Calculated properties

Formula	Space group	System	Functional	Remark	Result
process Mo(NH3)F4(a) → Mo(NH2)(HF)F3(a) on a β-Mo2N(001) slab terminated by Mo/N	-	-	harmonic transition-state theory on rev-vdW-DF2	this method missed its lab check on barriers	log10 of the forward rate coefficient in s⁻¹ at 200 °C 1.9; log10 of the forward rate coefficient in s⁻¹ at 300 °C 3.6; log10 of the forward rate coefficient in s⁻¹ at 400 °C 4.8; log10 kr (s⁻¹) for the reverse reaction at 300 °C 10.2
wurtzite AlN with Zn on 16.7% of the cation sites and Ti on 16.7% of the cation sites	-	(0001) film at +2% biaxial strain, one quasi-random Al32Zn8Ti8N48 cell	r2SCAN+rVV10	this method missed its lab check	piezoelectric coupling coefficient kt^2 14.9 %
amorphous oxide of In and Ga in the atomic ratio 1:5	-	O atom (bonded to 1 In and 2 Ga; 2.71 Å from the defect) at interstitial H (charge +1; as a hydroxyl; nearest metals Ga at 2.3 Å, Ga at 2.4 Å, Ga at 2.5 Å, Ga at 2.8 Å and Ga at 3.4 Å)	r2SCAN	such values missed their lab check; a learned potential made the glass; includes a lasting rearrangement of the glass	¹⁷O quadrupolar coupling constant C_Q 4.67 MHz; electric field gradient asymmetry parameter 0.34
zinc-blende GaAs	F-43m	I on As's site	HSE06	-	minimum I–Ga interatomic distance in charge state +2 2.80 Å; off-centre displacement of the I atom at charge +2 0.04 Å
gaseous N,N'-dimethyl-2,4-pentanediimine (enamine) (Hnacnac)	-	N atom (bonded to 2 C; accepting an H bond from N), molecule in vacuo	r2SCAN ΔSCF on r2SCAN+rVV10 geometries	-	N 1s photoelectron peak position on a vacuum-referenced binding-energy scale calibrated with one experimental line 402.73 eV; ΔBE(N 1s) vs. gas-phase NH3 (reference N bonded to 3 H) -2.79 eV; initial-state term of ΔEB(N 1s) relative to N attached to 3 H in NH3 gas -0.51 eV; final-state relaxation contribution to the N 1s chemical shift from nitrogen bonded to 3 hydrogen atoms in the free NH3 molecule -2.28 eV
fluorinated α-Al2O3(0001) with 10.2 F/nm²	-	reaction Al* + 3 F* + 3 Sn(acac)2(g) → Al vacancy + Al(acac)3(g) + 3 SnF(acac)(g) at a top Al atom (originally bonded to 3 F and 3 O), with surface reconstruction, 1.37 nm² surface cell	rev-vdW-DF2//r2SCAN+rVV10	r2SCAN+rVV10 missed its lab check on which materials etch; the starting site has a lower form; the surface has many rebuilt forms, and lower ones may exist	net reaction energy per atom removed 2.34 eV
model native oxide of W: a-WO3, 4.1 OH nm⁻²	-	reaction OH* + H2 → H* + H2O, 1.46 nm² supercell	r2SCAN+rVV10	this method missed its lab check on barriers; from a constrained structure, not a true saddle; one patch of a glass that a learned potential made	activation energy from the adsorbed state 1.67 eV; ΔE‡ relative to the separated reactants 1.58 eV
the aqueous cleavage of the Si-O bond of Si(OH)2-O in the ring Si(OH)2O(SiH2O)3 (a cluster model of SiO2) by F⁻	-	3 further explicit waters, etchant at 1 mol/L, associative path	ωB97M-V/SMD//B3LYP-D4	this method missed its lab check; the change with temperature is unreliable	largest free energy barrier at 80 °C measured from the reactants or any preceding minimum 70.8 kJ mol⁻¹; log10 of the per-bond transition state theory rate in s⁻¹ at 80 °C in 1 M etchant 2.4
reaction Co(iPr-amd)* → Co* + iPr-amd* on Co/Si-terminated CoSi2(110)	-	iPr-amd: N,N'-diisopropylacetamidinate	RPBE//rev-vdW-DF2	-	Ea from the adsorbed reactant 0.56 eV
amorphous phase of In-Ga-Zn-O with 3:1:2 cation stoichiometry	-	O atom (bonded to 3 In; 3.05 Å from the defect) at interstitial H (charge -1; as a hydroxyl; nearest metals Zn at 2.4 Å, Zn at 2.4 Å, Zn at 2.6 Å, In at 2.6 Å and In at 2.7 Å)	r2SCAN	not checked against measurements; a learned potential made the glass; it may ionize in a larger cell; metals trap two of the electrons, and in HSE06 such forms are almost never as stable as charge +1; without the cell's charged background, about 0.2 eV higher per unit of positive charge; with the core hole its sign may differ	ΔEB(O 1s, initial state) with respect to the pristine-film O average 0.25 eV; initial-state chemical shift of the O 1s XPS binding energy from the same atom's defect-free value 0.01 eV
Si dangling bond (backed by three N) with added H near the interface of SiO2 on Si3N4 (model 2)	-	5.4 Å into the a-Si3N4 from interface 1	HSE06	one site in one model; shallow levels aren't counted; a lower structure may be missing	q for E_VBM ≤ EF ≤ E_CBM in a-Si3N4 0.00 e
3C-SiC	F-43m	B-for-C substitution, 3C polytype, charge +1, spin 1, about C3v symmetry, nucleus: Si with 3 C at 1.89 Å and 1 B at 1.93 Å, 1.93 Å from the atom with the most spin	HSE06	the ground state is unsure	∫(ρ↑ − ρ↓) dV over the atom's Voronoi cell 0.001 electrons; local s-channel spin population (PAW-sphere projection) -0.004 electrons; p-orbital spin population in the atom's PAW sphere -0.011 electrons; d-orbital spin population in the atom's PAW sphere 0.012 electrons
the gas-phase dissociative ionization e⁻ + TaHCl4 → TaCl4 + H⁺ + 2 e⁻	-	-	B2GP-PLYP-D3(BJ)//ωB97X-D3(BJ)	not checked against measurements	0 K thermochemical threshold energy 16.02 eV
gas-phase reaction CH3NHCN → CH3NCN + H	-	-	a collision-limit estimate on ωB97M-V//PBE0-D3(BJ) with Lindemann falloff	not checked against measurements	log10(k_max / s⁻¹) at 300 °C in 100 Pa N2, with k_max an upper bound on the rate constant -18.2
Mo	Im-3m	in uniaxial strain normal to (111), lateral lattice held	r2SCAN	not checked against measurements; in r2SCAN an instability sets in before the peak	theoretical strength in uniaxial strain, taken at the first true-stress peak 45.6 GPa; engineering strain at the peak of the tensile stress–strain curve 33 %; ideal strength σ_max normalised to the longitudinal elastic modulus 0.113
monolayer of MoS2, then modified (added O: 0.7 per nm²)	-	recoil ejection of SO from the surface, kick along the outward normal to the group SO as a whole, which has 3 S-Mo bonds to the surface and whose S lies 1.47 Å below the highest atom, 1.40 nm² cell at 0 K	r2SCAN molecular dynamics	not checked against measurements	outward translational energy of desorbed SO (estimated, 4.398 eV recoil) 0.11 eV; outward translational energy of desorbed SO (estimated, 4.549 eV recoil) 0.50 eV; outward translational energy of desorbed SO (estimated, 4.706 eV recoil) 0.73 eV; outward translational energy of desorbed SO (estimated, 5.386 eV recoil) 1.53 eV
dried non-crystalline SiO2 featuring exposed, strained Si sites and free OH groups at an areal density of 1.4 nm⁻²	-	tricarbonyl(trimethylenemethane)ruthenium adsorbed on a full inhibitor layer of aniline (bound by aniline → C6H6N* + H*; 1.4 per nm²), less one molecule per cell,, 1.45 nm² supercell	transition-state theory on HSE06-D3(BJ)//r2SCAN+rVV10	not checked against measurements; one patch of a glass that a learned potential made; the slab has a lower form; with estimated vibrations	molecular desorption activation energy from the local Arrhenius slope at 250 °C 0.62 eV; log10 of the rate coefficient for molecular desorption in s⁻¹ at 150 °C 10.2; log10 of the rate coefficient for molecular desorption in s⁻¹ at 250 °C 11.6; log10 of the rate coefficient for molecular desorption in s⁻¹ at 350 °C 12.5
Pca2₁ HfO2:N (3.12% anion-site substitution, 1.56% of O sites vacant for charge compensation)	-	Hf32O61N2 supercell, zero stress	PBEsol	not checked against measurements	a 5.224 Å; lattice constant b 5.020 Å; cell length c 5.060 Å
Ru2LaGe2	I4/mmm	relaxed using the r2SCAN functional	PBEsol	-	average Fermi velocity 5.48 ×10⁵ m/s
argon–rhodium neutral-atom pair in isolation	-	lowest electronic state found, head-on collision, vs. center-of-mass energy	scalar-relativistic r2SCAN	not checked against measurements	closest-approach distance at 1000 eV 0.567 Å; closest-approach distance at 3000 eV 0.3874 Å
ordered Hf0.5Zr0.5O2	Pc	C-C pair (C_O–C_O), polar orthorhombic, plane-by-plane Hf/Zr (001) stacking, charge q = 0, at the O position with 2 bonds to Hf (d = 2.12–2.24 Å) and 2 to Zr (d = 2.15–2.26 Å) and that with 2 bonds to Hf (d = 2.13–2.25 Å) and 2 to Zr (d = 2.13–2.26 Å)	r2SCAN	-	atoms-in-molecules (AIM) charge of one hafnium atom 3.1 Å from the defect's center 2.61 e; q_Bader(O) averaged over 3 atoms 3.1 Å from the defect center -1.33 e; atoms-in-molecules (AIM) charge of one hafnium atom 3.2 Å from the defect's center 2.62 e; atoms-in-molecules (AIM) charge of one oxygen atom 3.7 Å from the defect's center -1.36 e; atoms-in-molecules (AIM) charge of one oxygen atom 4.6 Å from the defect's center -1.35 e; atoms-in-molecules (AIM) charge of one oxygen atom 5.1 Å from the defect's center -1.31 e
monoclinic HfO2	P21/c	C on O's site next to C on O's site, in its lowest form at each charge	r2SCAN	the supercell may bias an open shell's anisotropy; not checked against measurements	lowest principal value of the force dipole tensor at defect charge q = +1, Fermi level at the top of the valence band (positive when it dilates the crystal) -2.1 eV; second-largest principal value of the elastic dipole tensor Pij at q = +1 with the Fermi level at the valence band edge (positive sign for expansion) 1.7 eV; largest principal value of the elastic dipole tensor in charge state +1 with the Fermi level at the VBM (positive for lattice expansion) 8.0 eV
amorphous phase of In-Ga-Zn-O with 1:1:4 cation stoichiometry	-	O atom (bonded to 1 Ga and 3 Zn; 3.31 Å from the defect) at an O vacancy holding one H (charge -1; as H on metal; the missing O was bonded to 1 In, 1 Ga and 2 Zn; nearest metals Zn at 1.6 Å, In at 1.6 Å, Zn at 2.1 Å, Zn at 2.4 Å and Ga at 2.9 Å)	r2SCAN	such values missed their lab check; a learned potential made the glass; it may ionize in a larger cell; metals trap two of the electrons, and in HSE06 such forms are almost never as stable as charge +1; the sign means little, as η is near 1	¹⁷O quadrupolar coupling constant C_Q 2.24 MHz; electric field gradient asymmetry parameter 0.99
W(110)/amorphous HfO2/W(110) stack	-	Hf atom (bonded to 4 O at 1.95 to 2.21 Å and 2 W at 2.87 to 3.38 Å; 2.7 Å into the amorphous HfO2 from the electrode's outer plane) in a stack	LAK ΔSCF on r2SCAN geometries	atoms' shifts narrowly missed their lab check; one small model of the interface; the stack has a lower, rebuilt form; a final state screened by an electron from the metal, up to 1 eV under the poorly screened one; the shift's zero is unsure by a few tenths of an eV; the frozen core made Hf's shifts 21% too large in test molecules	Hf 4f peak shift toward higher binding energy from the average position in a-HfO2 at 3 to 5.5 Å from the metal surface -1.24 eV
gas-phase dissociation TiCl(NMe2)2 → Ti(NMe2)2 + Cl	-	-	PBE0-D3(BJ)//ωB97X-D3(BJ)	not checked against measurements	bond cleavage energy at 0 K 5.06 eV
a free-standing (100) film of 8 cation layers cut from rock salt (Fm-3m) MgO	-	2×2 cell, with 1 H2O taken up on each face per 35 Å² cell	LDA on r2SCAN+rVV10 geometries	the same calculation in r2SCAN+rVV10 missed its lab check	surface energy γ (mean of both faces, relative to the crystal and free H2O at 0 K) 0.81 J/m²; integral adsorption energy per H2O, starting from the uncovered film (negative for exothermic uptake) -0.832 eV
aqueous conversion of [Zn(C3H4N2)(OH)(H2O)3]⁺ (trigonal bipyramidal, singlet, ligand bound by 1 ring N, protonated at ring N) to [Zn(C3H3N2)(H2O)5]⁺ (octahedral, singlet, ligand bound by 1 ring N)	-	balanced by liquid water; ligand, in any protonation state: pyrazole	LC-ωPBE-D3(BJ)/SMD//B3LYP-D4 with no outer waters	not checked against measurements	standard-state Gibbs free energy change (25 °C) 17.5 kJ mol⁻¹
amorphous phase of In-Ga-Zn-O with 3:1:1 cation stoichiometry	-	O atom (bonded to 2 In and 2 Zn; 3.52 Å from the defect) at an O vacancy (charge +2; the missing O was bonded to 2 In and 1 Zn; nearest metals In at 2.6 Å, In at 2.6 Å, Zn at 2.9 Å, Ga at 3.1 Å and In at 3.5 Å)	LAK on r2SCAN geometries	such values missed their lab check; a learned potential made the glass; includes a lasting rearrangement of the glass	¹⁷O quadrupolar coupling constant C_Q 2.94 MHz
gas-phase reaction WF5(OH) → WF5 + OH	-	-	a collision-limit estimate on ωB97M(2)//PBE0-D3(BJ)	not checked against measurements	log10 of an upper bound on the high-pressure rate constant in s⁻¹ at 200 °C -26.1; log10 of an upper bound on the high-pressure rate constant in s⁻¹ at 300 °C -18.4; log10 of an upper bound on the high-pressure rate constant in s⁻¹ at 400 °C -13.0
clean (001)-oriented C54 TiSi2 surface	-	surface Ti atom (bonded to 7 Si, and to Cl of the adsorbate; 0.1 Å above the adsorbate-free surface's top heavy atom) beside reacted AlCl3 (inserted into a surface bond), coverage = 0.64/nm2	PBEsol ΔSCF on r2SCAN+rVV10 geometries	its lab check passed, but had no case like this; the thin slab distorts; the surface is metastable, as it has a lower form; its calibration, in a metal, may not carry over; other products may be lower	Ti 2p3/2 core-level binding energy relative to EF (calibrated against one experimental peak) 453.97 eV
(111) surface of CaF2	-	ligand transfer F* + HBr → Br* + HF, which hands Br to a top Ca atom (originally bonded to 7 F), 1.52 nm² surface cell	transition-state theory on ωB97M-V//r2SCAN+rVV10	r2SCAN+rVV10 missed its lab check on barriers; a barrierless path may exist; a higher saddle may lie on the way; the products lie above the transition state; the saddle covers only a later part of the step	base-10 logarithm of the forward rate per unoccupied site in s⁻¹, from the gas at 1 Torr, 150 °C 4.0; base-10 logarithm of the forward rate per unoccupied site in s⁻¹, from the gas at 1 Torr, 250 °C 3.6; base-10 logarithm of the forward rate per unoccupied site in s⁻¹, from the gas at 1 Torr, 350 °C 3.4; log10(k/s⁻¹) from the start of the reaction path at 150 °C 11.5; log10(k/s⁻¹) from the start of the reaction path at 250 °C 11.7; log10(k/s⁻¹) from the start of the reaction path at 350 °C 11.8
P on Se's site in free-standing monolayer 1T-ZrSe2	-	-	HSE06	such sites, shapes and spins missed their lab check	total spin magnetization for charge state -1 0.0 μB; dNN(P–Zr), q = -1 2.52 Å; net Bader charge of P in the -1 charge state -1.25 e